{"formula": "clean MgO(100)", "case": "surface Mg atom (bonded to 5 O, and to F of the adsorbate; level with the adsorbate-free surface's top heavy atom; one of 3 alike) beside intact adsorbed hexafluorobutadiene, at a coverage of 0.71/nm²", "xc": "PBEsol ΔSCF on r2SCAN+rVV10 geometries", "remark": "its lab check passed, but had no case like this; at best metastable, as a reacted form is lower", "core-level Mg 2p3/2 binding-energy shift (relative to the substrate's own line) [eV]": 0.91}